Computed values

We ran DFT-PBEsol on La2Fe2Al2C (C2/m, #12) (+1.6% biaxial strain in the (001) plane) and found that its lowest zone-center optical phonon frequency (negative if imaginary) is 100.2 cm-1. When ordered Sn0.25Si0.75 (R3m, #160) (+1.6% biaxial strain in the (0001) plane, other dimensions held) is calculated with SevenNet-l3i5 (machine-learned potential), the energy difference ΔE with respect to the unstrained lattice is 5.472 meV per atom and the mean biaxial stress (tension positive) is 2.211 GPa. When CoNiCuAl2 (P3m1, #156) is calculated with EAM (force field), the B0 is 104 GPa. We ran hybrid DFT (HSE06) on ilmenite-type magnesium metastannate and found that its calculated smallest valence-to-conduction band gap at the same k-point is 4.824 eV. We ran DFT-PBEsol on Cd4SSe2Te (I-42m) (remark: without LO-TO splitting) and found that its highest-frequency Γ mode without LO–TO splitting is 265 cm-1. When Sr2MgLi (P4mm, #99) is calculated with r2SCAN+SOC, the N(E) within ~0.2 eV of EF is 0.646 states/eV per atom and the Fermi-surface average of vF is 3.963 10⁵ m/s. We ran DFT-PBEsol on Ti3W2Zn (Cmmm) and found that its formation energy is -0.1 eV atom⁻¹. When monoclinic barium bismuth oxide (C2/m, #12) is calculated with HSE12s, the calculated smallest valence-to-conduction band gap at the same k-point is 2.221 eV.